Calculated properties

compound  space group  case  theory  remark  result
GaN(0001), with three Cl for every four top Ga atoms  -  reaction Ga* + Cl* + NH3(g) → Ga(NH2)* + HCl(g) at a top Ga atom (originally bonded to 3 N and 2 Cl), 1.05 nm² cell  RPBE//r²SCAN+rVV10  not checked against measurements; the polar slab has an unscreened field  reaction energy of ligand uptake 0.08 eV
amorphous In-Ga-Zn-O (In:Ga:Zn = 1:3:6)  -  O atom (bonded to 2 Ga and 2 Zn; to 1 Ga and 2 Zn without the defect; 3.21 Å from the defect) at interstitial H (charge -1; as a hydroxyl; nearest metals Zn at 2.2 Å, Zn at 2.4 Å, Ga at 2.4 Å, Zn at 2.7 Å and Zn at 2.8 Å)  r2SCAN  such values missed their lab check; a learned potential made the glass; metals trap two of the electrons, and in HSE06 such forms are almost never as stable as charge +1; includes a lasting rearrangement of the glass  ¹⁷O C_Q 1.41 MHz; electric field gradient asymmetry parameter 0.62
diamond(100)(2×1) + 19.8 Cl/nm², adsorbed on the bare symmetric-dimer surface  -  reaction 1/2 Cl2(g) → Cl(surface), periodic surface cell, 1.01 nm² in area  RPBE//r²SCAN+rVV10  r2SCAN+rVV10 missed its lab check on metals; a rebuilt layer, which a real surface needn't reach; r2SCAN+rVV10's magnetism here may be an artefact  average reaction energy from zero to this coverage -0.24 eV; coverage-averaged reaction energy, 15.8 nm⁻² → this coverage 1.28 eV
bare WC(0001), ending in W  -  ordered monolayer of the phosphonic acid C10H6F17O3P (R-PO(OH)2 → RPO3H* + ½ H2, R = 1H,1H,2H,2H-perfluorodecyl), grafting density 2.73 molecules/nm², 1 per simulation cell  rev-vdW-DF2  not checked against measurements  SAM formation energy per molecule vs the unfunctionalized surface and gas-phase precursor (negative if exothermic) -3.24 eV; reaction energy per unit area relative to the uncoated surface and gas-phase molecules (negative = favorable) -8.8 eV/nm²; bare-substrate work function 5.11 eV
aqueous conversion of [TiO(C6H5NO2)(H2O)4]²⁺ (octahedral, singlet, ligand bound by 1 carboxyl O, protonated at ring N) to [Ti(C6H5NO2)(OH)2(H2O)3]²⁺ (octahedral, singlet, ligand bound by 1 carboxyl O, protonated at ring N)  -  balanced by liquid water; ligand, in any protonation state: picolinate  ωB97M-V/SMD//B3LYP-D4 with 12 explicit outer waters and a learned potential's vibrations  not checked against measurements; unsure by about 10 kJ/mol  ΔG°(25 °C) 19.0 kJ/mol
ordered In0.25Al0.75As  #215  Cl-on-As substitution, ordered alloy  DD-RSH-CAM  -  highest stable defect charge state 2 e; lowest stable charge state 0.00 e
α-cristobalite SiO2(101) with 4.9 single silanols per nm²  -  reaction Si-O-H* + AlMe3 → Si-O-AlMe2* + CH4 (next cycle's ligand exchange; following O-H* + SiCl4 → O-SiCl3* + HCl and then O-SiCl3* + H2O → O-SiCl2(OH)* + HCl and then O-SiCl2(OH)* + H2O → O-SiCl(OH)2* + HCl and then O-SiCl(OH)2* + H2O → O-Si(OH)3* + HCl; the grafted Si is bonded to one O of the surface), 1.63 nm² cell  r²SCAN+rVV10  -  post-reaction HOMO level of the slab relative to E_vac (any gaseous by-product removed) -6.64 eV; slab ε_LUMO referenced to the vacuum level (after the step, any evolved gas removed) -1.75 eV; outward dipole of the supercell after the reaction and removal of any gaseous by-product, minus that of the pre-reaction surface -0.38 e Å
dissociative attachment of a free electron to ReBr5 (gas phase, products ReBr4⁻ and Br)  -  -  CCSD(T)//ωB97X-D3(BJ)  not checked against measurements; a large triples correction  thermochemical threshold E_th(0 K) -1.61 eV